{"compound": "Cu2HgPbSe2Te2", "space_group": "C2", "system": "-3% uniaxial strain along [001]", "method": "DFT-HSE06", "calculated band gap [eV]": 0.0}
{"compound": "In4Al2P3As3", "space_group": "P3m1", "system": "on the lattice of In4Ga2P3As3", "method": "PBEsol+D3(BJ)", "calculated band gap [eV]": 0.5}